Computed values

zinc-blende InP (F$\bar{4}$3m), P-Si pair (P$_{\mathrm{In}}$–Si$_{\mathrm{In}}$), charge +1, atom: Si with 4 P at 2.20 to 2.31 Å, part of the defect; r2SCAN; ground-state q$_{Bader}$(Si): 1.88 e
Ti$_{2}$AlN (P6$_{3}$/mmc), In substitutional on N; optB86b-vdW on r2SCAN geometries (remark: not checked against measurements); dissolution energy of In with bulk In and N$_{2}$ as reference states: 10.50 eV
Nb$_{2}$N (P$\bar{3}$1m), interstitial Be; RPBE on r2SCAN geometries (remark: not checked against measurements); solution energy of Be relative to bulk Be: 1.94 eV
N vacancy near the heterointerface of Al$_{0.5}$Ga$_{0.5}$N grown pseudomorphically on GaN(0001), 4.2 Å into the GaN from interface 1, the Ga face, (0001), of GaN against Al0.5Ga0.5N, at a site bonded to 4 Ga; HSE06 (remark: one site in one model; this method missed its lab check); defect transition level (+3/+1) above E$_{V}$ of GaN: 0.47 eV; trap depth below the GaN conduction band edge, +3/+1 transition: 2.74 eV; defect transition level (+3/+1) above E$_{V}$ of Al$_{0.5}$Ga$_{0.5}$N: 0.90 eV; trap depth below the Al$_{0.5}$Ga$_{0.5}$N conduction band edge, +3/+1 transition: 3.24 eV; defect transition level (+1/0) above E$_{V}$ of GaN: 3.11 eV; trap depth below the GaN conduction band edge, +1/0 transition: 0.11 eV
fourth transition state in the aqueous cleavage of the Si-O bond of Si-OH at a corner of the cage Si4O6, whose other corners bear H (a cluster model of SiO2) by acid hydrolysis with H3O⁺, 3 further explicit waters, etchant at 1 mol/L, associative path; at this point: Si-O breaks; B3LYP-D4/C-PCM; Si(central)–O(leaving) bond length: 2.481 Å; modulus of the imaginary frequency ω$_{i}$: 99 1/cm
Si0.5Ge0.5(100), with OH on each dimer's Si and H on its Ge, on alternate sides of the row, band of the bend of OH bonded to Si (mixed with the Si-O stretch of OH bonded to Si; motion of the slab's own bonds; 2 modes per cell) at the reacting site after the step O-H* + MoO2Cl2 → O-MoO2Cl* + HCl, 1.2 nm² cell; r2SCAN+rVV10 (remark: one random arrangement of the alloy; the product may have lower forms); assigned motion's contribution to the vibrational band: 58 %
Ga dangling bond (two As and one O neighbours) near the interface of Al$_{2}$O$_{3}$ on Ga-terminated GaAs(001), 0.5 Å into the GaAs from interface 2, the lower cation-terminated (001) face of GaAs against Al2O3, total charge 0, reaction: Ga• + HF → Ga-F + H; r2SCAN (remark: one path at one site in one model; the released atom ends up bonded, not free; the top is that of the reactants' approach, before the bond breaks; not checked against measurements); E$_{TS}$ − E(DB⁰) − E(HF, gas): 0.12 eV
oxygen vacancy with incorporated hydrogen near the interface between amorphous ZrO$_{2}$ and the amorphous Al$_{2}$O$_{3}$ beneath it, 0.6 Å into the amorphous ZrO2 from interface 1; HISS (remark: one site in one model; a lower structure may be missing; the passivant doesn't stay bonded at the defect; a nearby site is lower; a lower state of another sort isn't counted; includes a wider rearrangement of the stack; its depth differs with its charge; not checked against measurements); energy released on binding a free H atom, with the Fermi level at the valence-band maximum of amorphous ZrO$_{2}$: 5.81 eV; detachment energy of hydrogen as a free atom when the Fermi level lies at midgap of amorphous ZrO$_{2}$: 2.88 eV